Relaxed structures from a DFT study of Sn on In's site in InAl3P4 (P-43m)

They can include metastable forms and reference structures, such as a clean host or a free molecule. Learned potentials proposed many of the starting structures, and made any amorphous part.

A periodic cell (Al18In5P24Sn, charge +1), relaxed in r2SCAN:
48
Lattice="-5.5794 -5.5794 5.5794 -5.5794 5.5794 5.5794 -5.5794 0 -11.1589" pbc="T T T"
Al -8.376 0.032 -8.359
P -7.04 1.467 -7.024
Al -8.355 -2.78 -5.605
In -5.585 -0.001 -5.566
Al -8.359 2.793 -5.551
P -9.712 -4.134 -4.14
P -7.045 -1.467 -4.123
P -9.7 1.449 -4.127
Al -11.176 -2.782 -2.78
Al -8.364 -0.002 -2.787
Al -2.8 -0.022 -2.8
Al -11.126 2.792 -2.79
Al -5.577 2.782 -2.785
P -7.04 -4.122 -1.471
P -9.693 -1.47 -1.468
P -4.138 -1.448 -1.457
P -12.604 1.469 -1.473
P -7.035 1.454 -1.454
P -15.289 -1.435 -1.447
P -9.704 4.133 -1.449
Al -8.368 -2.8 -0.002
In -11.144 0.001 -0.019
In -5.589 0.002 0.012
Al -8.367 2.787 -0.002
P -1.446 -1.437 1.442
P -9.7 1.454 1.449
P -7.03 4.134 1.444
P -9.697 -4.125 1.463
P -7.04 -1.469 1.462
P -12.596 -1.448 1.45
P -4.131 1.469 1.466
Al -5.559 -2.782 2.775
Al -13.935 -0.023 2.794
Al -8.372 -0.003 2.781
Al -11.157 2.783 2.78
Al -5.606 2.794 2.784
P -7.024 -4.134 4.136
P -9.691 -1.465 4.116
P -4.118 -1.452 4.114
P -7.036 1.452 4.118
Al -8.376 2.792 5.545
Sn -5.58 -5.575 5.576
Al -8.381 -2.779 5.599
In -11.153 0 5.557
In -5.58 0.005 5.573
P -7.037 -1.452 7.038
P -9.697 1.467 7.018
Al -8.359 0.031 8.352

A periodic cell (Al18In5P24Sn, atomic moments summing to 0.3 μB), relaxed in r2SCAN:
48
Lattice="-5.5794 -5.5794 5.5794 -5.5794 5.5794 5.5794 -5.5794 0 -11.1589" pbc="T T T"
Al -8.367 0.045 -8.361
P -9.69 -1.443 -7.045
P -7.027 1.47 -7.022
Sn -11.144 -5.563 -5.586
Al -8.35 -2.772 -5.603
In -11.149 0.018 -5.585
In -5.569 -0.005 -5.576
Al -8.355 2.788 -5.558
P -9.693 -4.105 -4.12
P -12.609 -1.44 -4.121
P -7.035 -1.449 -4.123
P -9.694 1.456 -4.122
Al -11.171 -2.774 -2.779
Al -5.576 -2.782 -2.798
Al -13.933 0.045 -2.803
Al -8.356 0.003 -2.784
Al -2.799 -0.013 -2.802
Al -11.133 2.791 -2.79
P -7.031 -4.116 -1.462
P -15.262 -1.458 -1.473
P -9.69 -1.453 -1.462
P -4.125 -1.449 -1.46
P -12.598 1.473 -1.462
P -7.028 1.459 -1.454
P -9.691 4.13 -1.455
Al -8.363 -2.782 -0.002
In -11.146 -0.002 -0.007
In -5.577 -0.001 0.001
Al -8.36 2.798 0.001
P -9.698 1.459 1.45
P -9.696 -4.118 1.455
P -7.036 -1.451 1.458
P -12.599 -1.449 1.459
P -1.459 -1.449 1.454
P -4.123 1.47 1.457
P -7.029 4.138 1.453
Al -11.148 -2.784 2.795
Al -5.558 -2.774 2.778
Al -13.928 -0.012 2.798
Al -8.369 0.003 2.78
Al -5.594 2.786 2.781
P -7.036 -4.11 4.123
P -9.688 -1.45 4.12
P -7.032 1.456 4.121
Al -8.372 -2.771 5.6
In -11.153 -0.002 5.566
Al -8.373 2.785 5.556
P -9.702 1.468 7.024

A periodic cell (Al18In5P24Sn, charge -1), relaxed in r2SCAN with forces of up to 0.12 eV/Å left:
48
Lattice="-5.5794 -5.5794 5.5794 -5.5794 5.5794 5.5794 -5.5794 0 -11.1589" pbc="T T T"
P -7.06 -1.497 -9.539
Al -8.367 0.041 -8.322
P -9.685 -1.441 -7.032
P -7.005 1.461 -7.006
Al -8.443 -2.862 -5.551
In -5.582 -0.034 -5.571
Al -8.312 2.781 -5.532
P -9.878 -4.282 -4.291
P -7.07 -1.486 -4.131
P -12.607 -1.434 -4.102
P -9.698 1.449 -4.117
Al -11.134 -2.858 -2.856
Al -5.592 -2.79 -2.793
Al -13.919 0.042 -2.794
Al -8.365 -0.008 -2.788
Al -2.745 0.012 -2.742
Al -11.117 2.776 -2.729
P -7.081 -4.119 -1.49
P -15.13 -1.491 -1.471
P -9.709 -1.484 -1.489
P -4.125 -1.452 -1.458
P -7.031 1.459 -1.46
P -12.601 1.458 -1.428
P -9.667 4.127 -1.441
Al -8.39 -2.798 -0.009
In -11.155 -0.031 -0.013
In -5.573 0.006 -0.014
Al -8.347 2.794 0.014
P -7.043 -1.439 1.426
P -9.706 -4.14 1.463
P -12.598 -1.443 1.488
P -9.703 1.45 1.45
P -4.128 1.458 1.458
P -7.019 4.138 1.463
Al -14.026 0.04 2.716
Al -11.145 -2.789 2.795
Al -5.555 -2.723 2.762
Al -8.357 0.002 2.797
Al -5.564 2.827 2.826
P -7.069 -3.943 4.094
P -9.716 -1.429 4.133
P -7.02 1.454 4.134
Sn -6.119 5.05 5.051
Al -8.39 -2.721 5.617
In -11.195 0.022 5.558
In -5.582 -0.021 5.573
Al -8.332 2.831 5.584
P -9.713 1.465 7.017

A periodic cell (Al18In5P24Sn, charge -1), relaxed in r2SCAN:
48
Lattice="-5.5794 -5.5794 5.5794 -5.5794 5.5794 5.5794 -5.5794 0 -11.1589" pbc="T T T"
Al -8.358 0.051 -8.371
P -9.686 -1.44 -7.05
P -7.02 1.462 -7.021
Sn -11.135 -5.537 -5.596
Al -8.36 -2.778 -5.602
In -11.145 0.031 -5.588
In -5.565 -0.013 -5.575
Al -8.354 2.778 -5.566
P -9.686 -4.095 -4.101
P -12.606 -1.434 -4.123
P -7.038 -1.446 -4.123
P -9.692 1.458 -4.119
Al -11.176 -2.781 -2.784
Al -5.58 -2.774 -2.798
Al -8.353 0.001 -2.78
Al -2.8 -0.015 -2.802
Al -11.142 2.786 -2.793
P -7.031 -4.114 -1.459
P -15.251 -1.478 -1.481
P -4.125 -1.453 -1.463
P -9.693 -1.45 -1.463
P -12.604 1.473 -1.458
P -7.021 1.457 -1.456
P -9.69 4.126 -1.456
Al -8.364 -2.77 -0.003
In -11.148 -0.006 -0.007
In -5.576 -0.011 0
Al -8.358 2.802 0
P -9.702 1.46 1.449
P -9.693 -4.118 1.452
P -1.455 -1.454 1.453
P -12.603 -1.448 1.46
P -7.038 -1.45 1.462
P -4.126 1.469 1.455
P -7.03 4.135 1.455
Al -11.145 -2.774 2.792
Al -5.558 -2.782 2.786
Al -13.928 -0.014 2.803
Al -8.375 0.002 2.777
Al -5.587 2.78 2.785
P -7.054 -4.097 4.117
P -9.688 -1.447 4.121
P -7.037 1.456 4.121
Al -8.369 -2.775 5.607
In -11.156 -0.008 5.567
Al -8.368 2.781 5.565
P -9.706 1.465 7.025
Al -8.358 0.049 8.36

A periodic cell (Al36In11P48Sn, charge +1), relaxed in r2SCAN:
96
Lattice="5.5794 11.1589 5.5794 5.5794 5.5794 -11.1589 -5.5794 11.1589 -5.5794" pbc="T T T"
Al 0.031 13.94 -13.935
P 1.456 15.285 -12.6
In 0 11.172 -11.155
Al -2.782 13.957 -11.162
Al 2.789 19.525 -11.154
Al 2.776 8.386 -11.131
Al 2.796 13.946 -11.149
In 0.001 16.747 -11.146
P 4.13 9.713 -9.706
P 1.459 12.618 -9.695
P -1.454 15.283 -9.703
P 4.125 15.289 -9.702
P 1.461 18.197 -9.696
P 4.126 20.861 -9.705
Al 2.777 5.603 -8.354
Al -0.004 8.377 -8.361
Al 5.558 8.384 -8.355
Al -2.776 11.182 -8.381
Al 2.789 11.159 -8.363
Al 5.575 13.947 -8.373
Al 0.006 13.956 -8.368
Al 2.787 16.735 -8.364
Al 0.003 19.53 -8.368
Al 5.577 19.526 -8.367
Al 2.791 22.312 -8.372
P 4.121 23.785 -7.051
P 4.121 7.04 -7.032
P 1.457 9.703 -7.034
P 7.035 9.697 -7.035
P -1.453 12.619 -7.037
P 4.119 12.622 -7.039
P 1.454 15.286 -7.026
P 7.024 15.288 -7.031
P 4.114 18.203 -7.038
P 1.456 20.865 -7.034
P 7.034 20.858 -7.03
In 0.003 5.592 -5.579
Al 2.79 8.377 -5.572
In 0.013 11.168 -5.579
In 5.58 11.169 -5.583
Al 8.358 13.94 -5.606
Al -2.775 13.963 -5.601
Al 2.79 13.95 -5.576
In -0.004 16.748 -5.579
In 5.566 16.75 -5.579
Al 2.783 19.53 -5.578
Al -2.777 8.36 -5.547
P 1.463 7.038 -4.119
P -1.441 9.706 -4.124
P 4.133 9.707 -4.126
P -4.125 12.609 -4.125
P 1.462 12.618 -4.118
P 7.05 12.625 -4.123
P -1.456 15.277 -4.124
P 4.125 15.286 -4.124
P 9.713 15.292 -4.131
P 1.455 18.204 -4.107
P 7.03 18.199 -4.118
P 4.117 20.864 -4.122
Al 0.027 2.806 -2.802
Al -2.782 5.569 -2.781
Al 2.795 5.58 -2.79
Al 0.009 8.367 -2.783
Al -2.775 11.128 -2.775
Al 2.794 11.156 -2.792
Al 0.004 13.946 -2.79
Al 5.58 13.951 -2.795
Al 2.786 16.733 -2.788
Al -0.027 19.52 -2.799
P -1.462 7.042 -1.461
P 4.12 7.043 -1.46
P 1.457 9.709 -1.454
P -1.466 12.619 -1.466
P 4.12 12.624 -1.464
P 1.454 15.282 -1.453
P 7.037 15.285 -1.461
P -1.462 18.188 -1.462
P 4.107 18.206 -1.458
P 1.454 4.133 -1.45
P 1.449 20.871 -1.444
Sn 0 0.006 0.001
In 0.001 5.599 0
Al 2.785 8.368 -0.004
In 0 11.163 0
In 5.579 11.17 -0.013
Al 2.791 13.947 -0.002
In -0.001 16.735 0
P 4.127 9.708 1.444
P 1.462 7.039 1.462
P 1.466 12.617 1.467
P 7.04 12.62 1.451
P 4.128 15.278 1.454
P 1.462 18.185 1.463
Al 2.784 5.569 2.785
Al 2.778 11.13 2.779
P 4.125 12.616 4.127

A periodic cell (Al36In11P48Sn, atomic moments summing to 0.4 μB), relaxed in r2SCAN:
96
Lattice="5.5794 11.1589 5.5794 5.5794 5.5794 -11.1589 -5.5794 11.1589 -5.5794" pbc="T T T"
Al 0.004 13.94 -13.931
P 1.453 15.29 -12.614
In 0.013 11.154 -11.166
Al 2.79 13.951 -11.158
In -0.003 16.748 -11.157
Al 2.788 19.529 -11.156
Al 2.791 8.376 -11.136
P 4.123 9.72 -9.701
P 1.459 12.622 -9.705
P 7.041 12.617 -9.696
P -1.458 15.288 -9.708
P 4.125 15.286 -9.702
P 1.46 18.199 -9.698
P 4.127 20.864 -9.704
Al -0.011 8.377 -8.367
Al 5.56 8.381 -8.365
Al -2.767 11.181 -8.396
Al 2.785 11.165 -8.367
Al 0.006 13.956 -8.378
Al 5.58 13.95 -8.369
Al 2.789 16.736 -8.366
Al 0.004 19.53 -8.365
Al 5.583 19.528 -8.368
Al 2.793 22.315 -8.367
Al 2.762 5.601 -8.344
P 4.113 7.049 -7.032
P 1.451 9.709 -7.037
P 7.033 9.699 -7.039
P -1.454 12.629 -7.046
P 4.121 12.622 -7.037
P 1.459 15.281 -7.035
P 7.033 15.289 -7.029
P 4.119 18.204 -7.039
P 1.459 20.865 -7.032
P 7.052 20.852 -7.039
P 4.125 23.774 -7.037
Al 2.792 2.798 -5.591
In -0.009 5.575 -5.567
Al -2.773 8.361 -5.574
Al 2.781 8.377 -5.573
In 0.001 11.17 -5.582
In 5.576 11.158 -5.579
Al 2.792 13.95 -5.575
Al 8.35 13.939 -5.578
Al -2.787 13.96 -5.599
In 0.001 16.738 -5.583
In 5.574 16.749 -5.574
Al 2.791 19.532 -5.573
P 1.454 7.043 -4.121
P -1.455 9.712 -4.127
P 4.124 9.702 -4.12
P -4.123 12.639 -4.122
P 1.459 12.62 -4.118
P 7.035 12.611 -4.119
P -1.46 15.279 -4.127
P 4.127 15.285 -4.121
P 9.646 15.272 -4.071
P 1.46 18.191 -4.122
P 7.029 18.206 -4.116
P 4.125 20.875 -4.128
Al 0.022 2.794 -2.787
Al -2.788 5.575 -2.789
Al 2.792 5.586 -2.794
Al 0 8.371 -2.789
Al -2.787 11.149 -2.786
Al 2.792 11.157 -2.789
Al 0.001 13.95 -2.79
Al 5.584 13.952 -2.787
Al -2.789 16.733 -2.789
Al 2.791 16.735 -2.786
Al 0 19.519 -2.809
P 1.458 4.14 -1.457
P -1.464 7.044 -1.463
P 4.121 7.043 -1.457
P 1.456 9.706 -1.454
P -1.463 12.62 -1.462
P 4.119 12.623 -1.459
P 1.455 15.284 -1.452
P 7.028 15.295 -1.453
P -1.459 18.208 -1.458
P 4.121 18.196 -1.456
P 1.509 20.85 -1.513
In -0.002 5.593 -0.002
Al 2.788 8.37 0.001
In -0.001 11.16 0
In 5.584 11.169 -0.004
Al 2.791 13.949 0.005
In 0.001 16.746 0.002
Sn 0.01 22.267 0.01
P 7.043 12.628 1.449
P 4.129 9.708 1.452
P 1.463 12.612 1.463
P 4.122 15.271 1.473
P 1.459 18.207 1.46
Al 2.789 11.144 2.789
P 4.129 12.623 4.131

A periodic cell (Al18In5P24Sn, charge +1), relaxed in HSE06:
48
Lattice="-5.5794 -5.5794 5.5794 -5.5794 5.5794 5.5794 -5.5794 0 -11.1589" pbc="T T T"
P -7.035 1.464 -7.025
Al -8.353 -2.776 -5.605
In -5.578 -0.004 -5.571
Al -8.356 2.787 -5.552
P -9.709 -4.129 -4.136
P -7.041 -1.46 -4.126
P -9.701 1.452 -4.125
Al -11.177 -2.776 -2.779
Al -8.365 -0.002 -2.789
Al -2.804 -0.021 -2.804
Al -11.13 2.788 -2.785
Al -5.577 2.784 -2.786
P -7.036 -4.124 -1.465
P -9.696 -1.465 -1.464
P -4.134 -1.452 -1.459
P -12.603 1.463 -1.464
P -7.037 1.454 -1.455
P -9.701 4.131 -1.453
Al -8.368 -2.799 -0.003
In -11.145 -0.002 -0.01
In -5.59 -0.003 0.002
Al -8.368 2.787 -0.002
P -1.449 -1.439 1.445
P -9.7 1.454 1.45
P -7.032 4.132 1.445
P -9.7 -4.124 1.46
P -12.601 -1.451 1.452
P -7.039 -1.465 1.458
P -4.134 1.463 1.459
Al -5.559 -2.777 2.771
Al -13.932 -0.02 2.797
Al -8.371 -0.001 2.782
Al -2.799 0.035 2.801
Al -11.16 2.783 2.779
Al -5.607 2.788 2.779
P -7.029 -4.128 4.13
P -9.692 -1.464 4.118
P -4.118 -1.45 4.115
P -7.035 1.451 4.122
Al -8.379 2.788 5.547
Sn -5.578 -5.575 5.575
Al -8.382 -2.776 5.602
In -11.154 -0.004 5.56
In -5.576 0.005 5.575
P -7.037 -1.447 7.037
P -9.7 1.463 7.018
Al -8.357 0.035 8.352
P -9.706 -1.442 9.706

A periodic cell (Al18In5P24Sn, charge -1), relaxed in HSE06 with forces of up to 0.10 eV/Å left:
48
Lattice="-5.5794 -5.5794 5.5794 -5.5794 5.5794 5.5794 -5.5794 0 -11.1589" pbc="T T T"
P -7.05 -1.488 -9.548
Al -8.365 0.043 -8.323
P -9.675 -1.446 -7.024
P -7.001 1.474 -7.018
In -5.583 -0.023 -5.574
Al -8.454 -2.868 -5.524
Al -8.311 2.783 -5.53
P -9.9 -4.306 -4.314
P -7.063 -1.481 -4.133
P -12.602 -1.441 -4.089
P -9.704 1.448 -4.123
Al -11.107 -2.867 -2.867
Al -5.593 -2.787 -2.789
Al -13.915 0.045 -2.786
Al -8.367 -0.009 -2.791
Al -2.745 0.014 -2.745
Al -11.115 2.78 -2.729
P -7.077 -4.122 -1.486
P -15.137 -1.482 -1.461
P -9.713 -1.476 -1.483
P -4.121 -1.453 -1.458
P -7.033 1.46 -1.461
P -12.606 1.473 -1.42
P -9.665 4.139 -1.445
Al -8.387 -2.795 -0.01
In -11.155 -0.022 -0.008
In -5.571 0.006 -0.015
Al -8.352 2.796 0.011
P -7.039 -1.441 1.429
P -9.706 -4.139 1.459
P -12.604 -1.432 1.492
P -9.703 1.451 1.455
P -4.125 1.457 1.455
P -7.02 4.134 1.464
Al -14.038 0.063 2.706
Al -11.148 -2.787 2.79
Al -5.548 -2.725 2.769
Al -8.357 0 2.8
Al -5.561 2.825 2.825
P -7.051 -3.958 4.105
P -9.718 -1.433 4.135
P -7.02 1.457 4.136
Sn -6.162 5.001 5.007
Al -8.382 -2.725 5.619
In -11.192 0.023 5.564
In -5.583 -0.027 5.575
Al -8.335 2.828 5.589
P -9.713 1.459 7.023

A periodic cell (Al18In5P24Sn, net moment 1 μB), relaxed in HSE06:
48
Lattice="-5.5794 -5.5794 5.5794 -5.5794 5.5794 5.5794 -5.5794 0 -11.1589" pbc="T T T"
P -7.033 1.46 -7.02
Al -8.366 -2.786 -5.611
In -5.578 -0.009 -5.565
Al -8.362 2.784 -5.563
P -9.711 -4.123 -4.129
P -7.053 -1.465 -4.127
P -12.617 -1.439 -4.119
P -9.695 1.452 -4.121
Al -11.185 -2.788 -2.786
Al -5.583 -2.784 -2.802
Al -8.362 -0.002 -2.786
Al -2.798 -0.023 -2.8
Al -11.139 2.787 -2.795
P -7.041 -4.117 -1.471
P -9.699 -1.466 -1.472
P -4.136 -1.454 -1.459
P -12.602 1.467 -1.466
P -7.032 1.455 -1.457
P -9.705 4.13 -1.454
Al -8.369 -2.786 -0.004
In -11.145 -0.004 -0.011
In -5.59 -0.01 0.005
Al -8.367 2.797 -0.005
P -1.441 -1.439 1.433
P -9.701 1.459 1.449
P -7.031 4.13 1.446
P -9.693 -4.12 1.463
P -12.604 -1.452 1.454
P -7.042 -1.469 1.468
P -4.135 1.465 1.46
Al -11.154 -2.784 2.792
Al -5.556 -2.79 2.781
Al -13.939 -0.018 2.793
Al -8.378 -0.003 2.779
Al -2.785 0.041 2.786
Al -5.598 2.785 2.783
P -7.036 -4.124 4.13
P -9.686 -1.464 4.121
P -4.116 -1.439 4.107
P -7.043 1.451 4.112
Sn -5.569 -5.545 5.566
Al -8.374 -2.785 5.607
In -11.159 -0.007 5.556
In -5.577 0.026 5.572
Al -8.372 2.784 5.553
P -9.705 1.462 7.012
Al -8.365 0.043 8.357
P -9.701 -1.449 9.701

A periodic cell (Al18In5P24Sn, charge +1), relaxed in DD-RSH-CAM:
48
Lattice="-5.5794 -5.5794 5.5794 -5.5794 5.5794 5.5794 -5.5794 0 -11.1589" pbc="T T T"
Al -8.376 0.032 -8.359
P -7.04 1.467 -7.024
Al -8.355 -2.78 -5.605
In -5.585 -0.001 -5.566
Al -8.359 2.793 -5.551
P -9.712 -4.134 -4.14
P -7.045 -1.467 -4.123
P -9.7 1.449 -4.127
Al -11.176 -2.782 -2.78
Al -8.364 -0.002 -2.787
Al -2.8 -0.022 -2.8
Al -11.126 2.792 -2.79
Al -5.577 2.782 -2.785
P -7.04 -4.122 -1.471
P -9.693 -1.47 -1.468
P -4.138 -1.448 -1.457
P -12.604 1.469 -1.473
P -7.035 1.454 -1.454
P -15.289 -1.435 -1.447
P -9.704 4.133 -1.449
Al -8.368 -2.8 -0.002
In -11.144 0.001 -0.019
In -5.589 0.002 0.012
Al -8.367 2.787 -0.002
P -1.446 -1.437 1.442
P -9.7 1.454 1.449
P -7.03 4.134 1.444
P -9.697 -4.125 1.463
P -7.04 -1.469 1.462
P -12.596 -1.448 1.45
P -4.131 1.469 1.466
Al -5.559 -2.782 2.775
Al -13.935 -0.023 2.794
Al -8.372 -0.003 2.781
Al -11.157 2.783 2.78
Al -5.606 2.794 2.784
P -7.024 -4.134 4.136
P -9.691 -1.465 4.116
P -4.118 -1.452 4.114
P -7.036 1.452 4.118
Al -8.376 2.792 5.545
Sn -5.58 -5.575 5.576
Al -8.381 -2.779 5.599
In -11.153 0 5.557
In -5.58 0.005 5.573
P -7.037 -1.452 7.038
P -9.697 1.467 7.018
Al -8.359 0.031 8.352

A periodic cell (Al18In5P24Sn, charge -1), relaxed in DD-RSH-CAM:
48
Lattice="-5.5794 -5.5794 5.5794 -5.5794 5.5794 5.5794 -5.5794 0 -11.1589" pbc="T T T"
P -7.05 -1.487 -9.548
Al -8.364 0.045 -8.324
P -9.672 -1.448 -7.029
P -7.004 1.477 -7.018
In -5.584 -0.025 -5.574
Al -8.454 -2.869 -5.527
Al -8.311 2.784 -5.529
P -9.903 -4.308 -4.317
P -7.067 -1.485 -4.131
P -12.606 -1.443 -4.086
P -9.703 1.448 -4.122
Al -11.109 -2.867 -2.868
Al -5.594 -2.788 -2.79
Al -13.917 0.047 -2.787
Al -8.367 -0.008 -2.791
Al -2.742 0.013 -2.741
Al -11.114 2.78 -2.729
P -7.081 -4.121 -1.49
P -15.137 -1.481 -1.461
P -9.709 -1.481 -1.488
P -4.118 -1.455 -1.461
P -7.035 1.462 -1.462
P -12.609 1.475 -1.424
P -9.662 4.136 -1.447
Al -8.389 -2.797 -0.01
In -11.155 -0.023 -0.012
In -5.571 0.004 -0.015
Al -8.352 2.796 0.011
P -7.043 -1.445 1.431
P -9.704 -4.139 1.463
P -12.606 -1.433 1.494
P -9.702 1.452 1.455
P -4.125 1.459 1.458
P -7.022 4.133 1.467
Al -14.039 0.062 2.705
Al -11.149 -2.789 2.79
Al -5.547 -2.725 2.768
Al -8.356 0 2.8
Al -5.563 2.827 2.826
P -7.05 -3.958 4.107
P -9.714 -1.437 4.132
P -7.021 1.46 4.134
Sn -6.145 5.018 5.023
Al -8.383 -2.725 5.62
In -11.192 0.021 5.562
In -5.585 -0.029 5.573
Al -8.333 2.831 5.587
P -9.71 1.462 7.021

A periodic cell (Al18In5P24Sn, net moment 1 μB), relaxed in DD-RSH-CAM:
48
Lattice="-5.5794 -5.5794 5.5794 -5.5794 5.5794 5.5794 -5.5794 0 -11.1589" pbc="T T T"
P -7.033 1.463 -7.023
Al -8.36 -2.782 -5.609
In -5.576 -0.01 -5.569
Al -8.362 2.78 -5.56
P -9.701 -4.12 -4.123
P -7.048 -1.459 -4.124
P -9.696 1.45 -4.12
Al -11.184 -2.785 -2.785
Al -5.583 -2.783 -2.802
Al -8.359 -0.002 -2.782
Al -2.807 -0.022 -2.807
Al -11.138 2.783 -2.794
P -7.038 -4.117 -1.467
P -9.697 -1.465 -1.47
P -4.131 -1.456 -1.461
P -12.606 1.468 -1.465
P -7.033 1.459 -1.455
P -9.702 4.127 -1.457
Al -8.369 -2.784 -0.004
In -11.146 -0.007 -0.013
In -5.588 -0.01 0
Al -8.367 2.798 -0.003
P -1.45 -1.443 1.443
P -9.704 1.459 1.447
P -7.033 4.13 1.45
P -9.698 -4.118 1.458
P -12.605 -1.452 1.452
P -7.042 -1.463 1.463
P -4.135 1.466 1.458
Al -11.155 -2.784 2.792
Al -5.557 -2.785 2.777
Al -13.931 -0.022 2.799
Al -8.379 -0.002 2.775
Al -2.791 0.045 2.791
Al -5.6 2.782 2.784
P -7.042 -4.12 4.122
P -9.689 -1.461 4.117
P -4.114 -1.447 4.107
P -7.043 1.45 4.114
Sn -5.574 -5.552 5.57
Al -8.378 -2.782 5.605
In -11.158 -0.008 5.557
In -5.574 0.02 5.57
Al -8.373 2.782 5.553
P -7.037 -1.443 7.036
P -9.703 1.464 7.017
Al -8.362 0.044 8.355
P -9.699 -1.45 9.7
